Calculated properties

r²SCAN gives TiAl₆ (space group C2/m, no. 12) a mean distance from the Ti site to its 12 nearest neighbours of 2.817 Å.